DFT results

gaseous GaMe(Me-amd)⁻, singlet, anion of: (N,N'-dimethylacetamidinato)(methyl)gallium; ωB97X-D3(BJ); ZPE 4.468 eV
the reaction NbCp(CO)4(g) + 16/3 SiH2Cl2(g) → NbSi2(s) + 10/3 SiHCl3(g) + 5/3 CH3CCH(g) + 4 CO(g) + 5/2 H2(g) + 2/3 HCl(g); CCSD(T) with measured sublimation enthalpies and rev-vdW-DF2's formation energy of the solid; ΔH_rxn(298 K) 2.41 eV
clean (110) surface of RuAl, Si atom (bonded to 2 C and 2 Cl) of intact adsorbed SiMe2Cl2, coverage 1.00 per nm²; r2SCAN ΔSCF on r2SCAN+rVV10 geometries (remark: not checked against measurements; at best metastable, as a reacted form is lower); core-level Si 2p3/2 binding-energy shift (relative to Si bonded to 2 C and 2 Cl in gaseous SiMe2Cl2, after adding the adsorbate-free surface's work function) -0.92 eV; initial-state part of the Si 2p3/2 shift (relative to Si bonded to 2 C and 2 Cl in gaseous SiMe2Cl2, after adding the adsorbate-free surface's work function) 1.33 eV; final-state (screening) part of the Si 2p3/2 shift (relative to Si bonded to 2 C and 2 Cl in gaseous SiMe2Cl2, after adding the adsorbate-free surface's work function) -2.25 eV
monoclinic HfO2, H interstitial, charge 0, spin 1/2, about C1 symmetry, nucleus: O with 3 Hf at 2.04 to 2.14 Å and 1 H at 2.20 Å, 2.2 Å from the atom with the most spin; DD-PBE0 on HSE06 geometries (remark: this charge is never the stable one); isotropic ¹⁷O hyperfine constant A_iso -19.1 MHz; oxygen-17 anisotropic hyperfine constant b, defined by A∥ = a + 2b -10.9 MHz; net spin within the atom's Voronoi cell 0.063 electrons
4H-SiC, Se replacing C, on the hexagonal site of C, net spin 0 μB at charge +2 and 1 μB at charge +1; HISS; mass-weighted atomic displacement between the relaxed +2 and +1 charge states 1.51 amu^½ Å; largest atomic displacement between the +2 and +1 charge states 0.22 angstrom
Mo(110) (clean surface), reaction TaCl5 → TaCl4* + Cl* at a full inhibitor layer of (dimethylamino)trimethylsilane (bound by SiMe3(NMe2) → SiC5H14N* + ½ H2; 2.0 per nm²), 1.54 nm² cell; optB88-vdW//r2SCAN+rVV10 (remark: not checked against measurements; the inhibitors move aside, over an unknown barrier); reaction energy to the adsorbed products, relative to the separated reactants -3.74 eV
Si2N2O [Cmc21], F on O's site next to a vacancy of N, charge +1, spin 1/2, about C1 symmetry, nucleus: N with 3 Si at 1.70 to 1.71 Å, 1.7 Å from the atom with the most spin; DD-PBE0 on HSE06 geometries (remark: this charge is never the stable one); isotropic hyperfine parameter A_iso of ¹⁴N 18.5 MHz; dipolar hyperfine coupling T of ¹⁴N (A∥ = A_iso + 2T) 2.22 MHz; ¹⁴N nuclear quadrupole coupling constant -2.28 MHz; net spin within the atom's Voronoi cell 0.044 electrons
gas-phase reaction SiH3(NSi2H6) + HF → SiH3F + disilazane, NSi2H6: disilylamido; r2SCAN-D4//PBE0-D3(BJ) (remark: not checked against measurements); reaction enthalpy change, ΔH_rxn (298 K) -68.0 kJ mol⁻¹
the gas-phase reaction Al(CH3)3 + Si(NH2)4 → Al(CH3)2(NH2) + Si(CH3)(NH2)3, second reactant: a molecular model of an amino group; surface modeled: silicon nitride; ωB97X-D3(BJ); ΔS_rxn at 298 K and 1 bar 15.2 J/(mol K); zero-point energy correction to the reaction enthalpy 1.3 kJ mol⁻¹
extra Cd atom in fluorosilicate glass (SiOF) with 7% F, mean over cells' lowest sites; r²SCAN (remark: not checked against measurements; the glass is a bond-switching model); trap level Et − Ev (2+/+) 1.87 eV; trap level Et − Ev (+/0) 2.62 eV
hydrogenated amorphous silicon carbide (a-SiC:H, 42 at.% H, Si40C44H60 cell), one Ar atom, at one cell's lowest site, centred 2.26 Å from the nearest atom of the undisturbed glass, closest contact Ar to H 2.44 Å, at rest; r2SCAN+rVV10 (remark: the glass is a bond-switching model); Ar Bader charge -0.02 e; Δr_max of the host atoms 0.19 angstrom; glass strain energy 0.06 eV
cyclo-CH(O)CHCHCHCH adsorbed on W(110); rev-vdW-DF2 (remark: this method missed its lab check); E_f [H2O(g)/CH4(g)/H2(g) reference] 3.15 eV
cleavage of the Si–O bond by H2SO4 in water for the Si(OH)2F-OSiH3 cluster model of SiO2, 3 further explicit waters, etchant at 1 mol/L, its parts already together, associative path; LC-ωPBE-D3(BJ)/SMD//B3LYP-D4 (remark: this method missed its lab check); Gibbs free energy change from the separated reactants to the product complex at 25 °C 47.4 kJ mol⁻¹
H-saturated Si(001)-(2×1) with in-plane strain εxx = εyy = −1.5%, neutral Sn atom on Si's site, 2.29 nm² cell; r2SCAN+rVV10; mean length of the Sn atom's bonds to the host (in the top atomic layer) 2.57 Å; mean length of the Sn atom's bonds to the host (in the second atomic layer) 2.55 Å; mean length of the Sn atom's bonds to the host (in the third atomic layer (between the dimer rows)) 2.54 Å; mean length of the Sn atom's bonds to the host (in the third atomic layer (under a dimer row)) 2.52 Å; mean length of the Sn atom's bonds to the host (in the fourth atomic layer (between the dimer rows)) 2.54 Å; mean length of the Sn atom's bonds to the host (in the fourth atomic layer (under a dimer row)) 2.50 Å
gas-phase reaction [RhCl(cod)]2 → 2 RhCl(cod), cod: 1,5-cyclooctadiene; a collision-limit estimate on ωB97M-V//PBE0-D3(BJ) (remark: not checked against measurements); common logarithm of an upper bound on the high-pressure-limit rate constant in s⁻¹ at 200 °C -5.3; common logarithm of an upper bound on the high-pressure-limit rate constant in s⁻¹ at 300 °C -0.8; common logarithm of an upper bound on the high-pressure-limit rate constant in s⁻¹ at 400 °C 2.4
RuOF* → RuO* + F* on Ru(0001) precovered with 5.9 N/nm², 1.02 nm² cell; r2SCAN+rVV10//rev-vdW-DF2 (remark: this method puts whole depositions too far uphill); ΔE_rxn (species adsorbed separately) -0.05 eV
gas-phase reaction AlEt2Cl + NH3 → AlEtCl(NH2) + C2H6; r2SCAN-D4//PBE0-D3(BJ) (remark: not checked against measurements; the barrier from the reactants' complex may be much higher); ΔH‡ (298 K), one step, relative to separated reactants -7.6 kJ mol⁻¹
Pt [Fm-3m], kink in the A step (close-packed, with a square microfacet) on the (111) surface, unreconstructed, from the vicinal (15 13 23) surface with kinks 12.5 Å apart and terraces 9.1 Å wide; GGA-PBEsol (remark: the same calculation in r2SCAN+rVV10 missed its lab check; not converged with the slab's thickness or the k-mesh); formation energy per kink 194 meV; average thermal kink spacing estimated at 25 °C for non-interacting kinks 270 nm; average thermal kink spacing estimated at 200 °C for non-interacting kinks 17 nm; average thermal kink spacing estimated at 400 °C for non-interacting kinks 4.2 nm
the aqueous cleavage of the Si-O bond of Si(OH)3-OH by HF with H3O⁺, 3 further explicit waters, etchant at 1 mol/L, its parts already together, associative path; LC-ωPBE-D3(BJ)/SMD//B3LYP-D4 (remark: this method missed its lab check); ΔG of the reactant complex vs. separated reactants (25 °C) 26.7 kJ mol⁻¹; Gibbs activation energy ΔG‡ of TS1 measured from the separate reactants (3 H transfers with formation of the Si-F bond, 25 °C) 63.6 kJ mol⁻¹; ΔG(INT) vs. separated reactants (adduct, 25 °C) 19.7 kJ mol⁻¹; ΔG‡(TS2) with respect to the separated reactants for Si–O bond scission at 25 °C 30.4 kJ mol⁻¹; Gibbs free energy change from the separated reactants to the product complex at 25 °C 4.1 kJ mol⁻¹
Σ61 (954)[-111] symmetric tilt grain boundary in bcc Ta; r²SCAN (remark: may depend on the cell's size); radius of the largest empty sphere, measured to the nearest atom center 2.03 angstrom
low-density a-InGaZnO4 (ρ = 5.24 g/cm³), O atom (bonded to 2 Ga; 2.90 Å from the defect) at an O vacancy (charge 0; the missing O was bonded to 1 In, 1 Ga and 1 Zn; nearest metals Ga at 1.5 Å, Zn at 1.7 Å, In at 2.3 Å, Zn at 3.0 Å and Zn at 3.2 Å); r²SCAN (remark: such values missed their lab check; a learned potential made the glass; the structure isn't a minimum in HSE06); C_Q (e²qQ/h) of ¹⁷O 4.64 MHz; EFG asymmetry parameter η 0.65
the gas-phase dissociation RuO2H2 → RuO2H + H; B2GP-PLYP-D3(BJ)//ωB97X-D3(BJ) (remark: not checked against measurements); energy required to break the bond at T = 0 K 3.01 eV
one Zn atom filling a single Al vacancy 4.4 Å beneath the Al/Ir-terminated (110) facet of IrAl; rev-vdW-DF2; Zn height above the topmost atoms of the clean surface -4.41 angstrom; off-site displacement of Zn 0.01 angstrom; nearest Zn–Ir separation 2.59 angstrom; nearest Zn–Al separation 3.00 angstrom; Zn Bader charge 0.52 e; maximum atomic displacement d_max in the host 0.04 angstrom
beta-Si3N4 [P63/m], interstitial H next to interstitial O, net spin 1 μB at charge -2 and 0 μB at charge -3, in a metastable form at charge -2; DD-r2SCAN (remark: one charge is never the lowest (negative U); the pair isn't bound at some charges; such values missed their lab check); photon energy of vertical emission on electron capture at charge -2, if radiative 1.77 eV; E_opt (vertical), electron photoionization to the conduction band from charge -3 5.13 eV; vertical PL energy, valence band hole captured by the defect at q = -3 1.82 eV; vertical optical transition energy for hole ionization at q = -2 5.18 eV
fcc Ca [Fm-3m], (110) top surface, current along [1-10], single crystal with fully diffuse surfaces; r2SCAN + a Boltzmann size-effect model; resistivity at 295 K for a film thickness of 5 nm 14.5 μΩ·cm; resistivity at 295 K for a film thickness of 10 nm 10.5 μΩ·cm; resistivity at 295 K for a film thickness of 20 nm 8.30 μΩ·cm
gas-phase dissociative electron attachment e⁻ + Ti(OMe)3(SMe) → Ti(OMe)2(SMe)⁻ + OCH3; PBE0-D3(BJ)//ωB97X-D3(BJ) (remark: not checked against measurements); 0 K thermochemical limit for the reaction 3.39 eV
F-terminated Si(100)-(2×1) (one F per dimer atom), C atom (in C4H10Ga; bonded to 3 H and C; one of 2 alike) of reacted GaEt3 (split into C4H10FGa (with F from the slab, with no bond to the surface) and C2H5 (on Si)), coverage 0.85 per nm²; r2SCAN+rVV10 (remark: other products may be lower); C–H bond length 1.09 angstrom; internuclear distance of the carbon-carbon bond 1.53 angstrom; height h above the top non-H atom of the adsorbate-free slab 2.3 angstrom
Σ5 (001) twist grain boundary in rock-salt MgO; HSE06 (remark: not checked against measurements); γGB 1.768 J/m^2
bixbyite Sc2O3, missing Sc atom, charge -3, on the Sc site with 6 O at 2.12 Å, atom: O with 3 Sc at 1.97 to 2.08 Å, 2.4 Å from the defect; PBEsol ΔSCF on r2SCAN geometries (remark: such values missed their lab check); ΔEB(O 1s) relative to the perfect crystal -1.31 eV
surface reaction CH2CC(ads) + O(ads) → CHCC(ads) + OH(ads) on Ni(111); optB88-vdW//rev-vdW-DF2 (remark: the same calculation in rev-vdW-DF2 missed its lab check); activation barrier from reactants adsorbed at infinite separation 1.37 eV
aqueous cleavage of the Si-Si bond of Si(OSiH3)3-SiH3 (a cluster model of silicon under its native oxide) by F⁻, 3 further explicit waters, etchant at 1 mol/L, associative path; ωB97M-V/SMD//B3LYP-D4 (remark: this method missed its lab check); contribution of the gas-phase electronic energy to Δ‡G at T = 25 °C -52.7 kJ mol⁻¹; continuum solvation term of the activation Gibbs energy ΔG‡ at 25 °C 63.9 kJ mol⁻¹; zero-point correction to the Gibbs free energy barrier at 25 °C -7.4 kJ mol⁻¹; thermal enthalpy term ΔH‡_therm of the Gibbs energy of activation at 25 °C -2.3 kJ mol⁻¹; −TΔS‡ at 25 °C 63.3 kJ mol⁻¹
Al2Y [Fd-3m]; r2SCAN + defect scattering theory (remark: not checked against measurements; this defect holds the excess only above a site fraction of about 1e-12 at 400 °C); off-stoichiometry residual resistivity coefficient per at.% Y excess, for Y atoms occupying Al sites at low defect concentration 52.0 μΩ·cm